Computed values

Ba4CaZr5O15 (Cmmm) by r²SCAN -> ΔE(VB1–VB2) 0.00 eV
BaMgF6 (C2/m) by r²SCAN -> m_h at 20° to [001] 1.7 m_e, effective hole mass 8° away from the [101] direction 10 m_e, hole mass along the b-axis 36 m_e
soluble anhydrite (CaSO4) (P6222) by r2SCAN shifted to the HSE06 gap -> lowest photon energy with direct absorption coefficient α_dir ≥ 1 μm⁻¹ 8.51 eV, calculated onset energy in excess of the band gap E_g 0.90 eV, lowest photon energy with direct absorption coefficient α_dir ≥ 10 μm⁻¹ 8.98 eV, optical absorption coefficient for vertical transitions at a wavelength of 589 nm 0.00 per μm, ideal solar cell efficiency for a 0.5 μm thick absorber with direct absorption only 0.0 %
Sc2ZnGa2 (C2/m) by r²SCAN (remark: metallic, and in good metals electrons carry most of the heat) -> ratio of bulk modulus to shear modulus 1.50, longitudinal sound velocity v_L 5.61 km/s, transverse elastic wave velocity v_t 3.33 km/s, mean acoustic wave velocity 3.69 km/s, Debye characteristic temperature 417 K, minimum lattice thermal conductivity 0.98 W/m·K
Pd2Pt (I4/mmm) by r²SCAN -> ΔE_f 0.0 eV atom⁻¹
Sc2Zr4In3 (C2/m) by r²SCAN -> mean atoms-in-molecules (AIM) basin volume for Sc 13.4 Å^3, mean atoms-in-molecules (AIM) basin volume for Zr 22.0 Å^3, mean atoms-in-molecules (AIM) basin volume for In 29.9 Å^3
LaPd8P2 (C2/m) by r²SCAN (remark: metallic, and in good metals electrons carry most of the heat) -> ratio of bulk modulus to shear modulus 3.09, longitudinal sound velocity v_L 4.69 km/s, transverse elastic wave velocity v_t 2.23 km/s, mean acoustic wave velocity 2.51 km/s, Debye characteristic temperature 295 K, minimum lattice thermal conductivity 0.79 W/m·K
Ba3Pd4Cu4 (I-43m) by r²SCAN -> Pd–Cu nearest-neighbor distance 2.49 Å, Ba–Cu nearest-neighbor distance 3.23 Å
LaAuZn2In (I-4m2) by r²SCAN -> free-carrier plasma energy without interband screening 5.12 eV, smallest principal value of unscreened ħω_p 4.83 eV, lowest volume plasmon energy E_p 11.83 eV, LSPR quality factor −ε′/ε″ (λ = 633 nm) 0.24, solar energy absorption of an opaque layer 38 %, T_vis of a 10 nm film 31 %
Ra2CmMoO6 (I4/mmm) by r2SCAN+U -> mean atoms-in-molecules (AIM) basin volume for Ra 25.9 Å^3, mean atomic basin volume of curium from Bader analysis 16.3 Å^3, mean atoms-in-molecules (AIM) basin volume for Mo 9.3 Å^3, mean atoms-in-molecules (AIM) basin volume for O 13.7 Å^3
Fr5Rb3F8 (R-3m) by r²SCAN -> energy above the convex hull 15 meV per atom, density ρ 5.93 g/cc, formation enthalpy with spin-orbit coupling -2.790 eV atom⁻¹
YRh5SnP2 (P4/mmm) by r²SCAN -> occupation n_5p per Sn atom 2.5, band center ε_5p − E_F of occupied Sn states -4.09 eV, occupation n_3p per P atom 3.4, band center ε_3p − E_F of occupied P states -5.36 eV
V6CrGa (Amm2) by r²SCAN -> Fermi-level density of states 1.10 per eV per atom
Na3NpTi2Te6 (C2/m) by r2SCAN+rVV10 -> Fermi-level DOS including spin-orbit effects 0.13 per eV per atom
BaHg(SeO4)2 (R-3) by r²SCAN -> CBM effective mass 0.51 m_e
NbPtSi (Pnma) by r²SCAN (remark: metallic, and in good metals electrons carry most of the heat) -> ratio of bulk modulus to shear modulus 2.55, longitudinal sound velocity v_L 5.52 km/s, transverse elastic wave velocity v_t 2.80 km/s, mean acoustic wave velocity 3.14 km/s, Debye characteristic temperature 377 K, minimum lattice thermal conductivity 1.0 W/m·K